DFT results

crystal, case, functional, remark, result
(21-31) twin in hcp Ru doped with Co at the boundary, 0.93 nm² per solute atom, DFT-PBEsol, the same calculation in r2SCAN missed its lab check, "minimum segregation energy over all sites, relative to a substitutional site in bulk Ru (negative if bound) -0.50 eV"
amorphous Al2O3 with 7.2 OH per 100 Å² of surface, "reaction O-H* + MoCl5 → O-MoCl4* + HCl at a full inhibitor layer of pyrrole (bound by pyrrole + OH* → C4H4N* + H2O; 2.7 per nm²), slab cell with a surface area of 1.11 nm²", HSE06-D3(BJ)//r2SCAN+rVV10, "not checked against measurements; from a constrained structure, not a true saddle; its electronic state is in doubt; one patch of a glass that a learned potential made; the slab has a lower form; the true top may be higher", "ETS − E(separated reactants) -1.00 eV; activation barrier from the adsorbed state 0.72 eV; change in transition-state energy due to the inhibitor (inhibited − uninhibited, most favorable site on each) 0.45 eV"
antipolar orthorhombic (Pbca) Hf0.5Zr0.5O2 with Mn on 6.25% of the cation sites and compensating vacancies on 3.12% of the O sites, "stress-free, one quasi-random Hf15Zr15Mn2O62 cell", HSE06 on r2SCAN+rVV10 geometries, not checked against measurements, energy relative to the polar o-phase (Pca2_1) -9.6 meV per formula unit
melt-quenched amorphous InGaZnO4 (quench rate 270 K/ps), "Ga atom (bonded to 4 O; 3.65 Å from the defect) at interstitial H (charge +1; as a hydroxyl; nearest metals In at 2.7 Å, Zn at 2.8 Å, In at 2.8 Å, In at 3.1 Å and In at 3.1 Å)", DFT-r2SCAN, "not checked against measurements; a learned potential made the glass; includes a lasting rearrangement of the glass; without the cell's charged background, about 0.2 eV higher per unit of positive charge; with the core hole its sign may differ", "initial-state chemical shift of the Ga 1s binding energy from its mean in the defect-free film 0.66 eV; Ga 1s binding energy shift in the initial-state approximation, relative to the same atom without the defect 0.00 eV"